DFT results

compound  symmetry  functional  result
C₈H₁₂FeN₂O₄S  Pmc2₁, no. 26  r²SCAN+rVV10  electrons per atom (filled shells, N 2p) 3.9; band centre from the valence band top (filled shells, N 2p) -7.13 eV; electrons per atom (filled shells, H 1s) 0.6; band centre from the valence band top (filled shells, H 1s) -7.35 eV; electrons per atom (filled shells, Fe 3d) 6.2; band centre from the valence band top (filled shells, Fe 3d) -2.98 eV
CoGeON  P4/mmm, no. 123  DFT-r2SCAN  electrons per atom (filled shells, Co 3d) 7.5; band centre from the Fermi level (filled shells, Co 3d) -2.23 eV; electrons per atom (filled shells, Ge 4s) 1.2; band centre from the Fermi level (filled shells, Ge 4s) -7.36 eV; electrons per atom (filled shells, Ge 4p) 1.2; band centre from the Fermi level (filled shells, Ge 4p) -6.66 eV
Ag2Au2Al  Cmc21  DFT-r2SCAN  electrons per atom (filled shells, Ag 4d) 9.8; band centre from the Fermi level (filled shells, Ag 4d) -4.92 eV; electrons per atom (filled shells, Au 5d) 9.7; band centre from the Fermi level (filled shells, Au 5d) -4.90 eV; electrons per atom (filled shells, Al 3p) 2.5; band centre from the Fermi level (filled shells, Al 3p) -4.05 eV
α-O₂AuF₆  -  r²SCAN+rVV10  electrons per atom (filled shells, Au 5d) 7.9; band centre from the valence band top (filled shells, Au 5d) -5.27 eV; electrons per atom (filled shells, O 2p) 3.3; band centre from the valence band top (filled shells, O 2p) -7.23 eV; electrons per atom (filled shells, F 2p) 5.5; band centre from the valence band top (filled shells, F 2p) -2.23 eV
C₂HCuN₄O₂  P2₁2₁2₁, no. 19  r²SCAN+rVV10  electrons per atom (filled shells, Cu 3d) 9.6; band centre from the valence band top (filled shells, Cu 3d) -0.97 eV; electrons per atom (filled shells, C 2p) 2.1; band centre from the valence band top (filled shells, C 2p) -6.28 eV; electrons per atom (filled shells, O 2p) 4.4; band centre from the valence band top (filled shells, O 2p) -4.78 eV
C₃₀H₂₄Mo₄N₆Ni₂O₁₄  P-1, no. 2  r²SCAN+rVV10  electrons per atom (filled shells, N 2p) 3.4; band centre from the valence band top (filled shells, N 2p) -4.96 eV; electrons per atom (filled shells, H 1s) 0.7; band centre from the valence band top (filled shells, H 1s) -6.43 eV; electrons per atom (filled shells, Ni 3d) 8.2; band centre from the valence band top (filled shells, Ni 3d) -1.59 eV
Gd₃CeS₄  C2/m, no. 12  DFT-r2SCAN  electrons per atom (filled shells, S 3p) 4.5; band centre from the Fermi level (filled shells, S 3p) -5.12 eV
Ga₂RhBa₂  C2/m, no. 12  DFT-r2SCAN  electrons per atom (filled shells, Ba 5p) 5.9; band centre from the Fermi level (filled shells, Ba 5p) -13.92 eV; electrons per atom (filled shells, Rh 4d) 8.6; band centre from the Fermi level (filled shells, Rh 4d) -2.14 eV; electrons per atom (filled shells, Ga 4s) 1.5; band centre from the Fermi level (filled shells, Ga 4s) -5.98 eV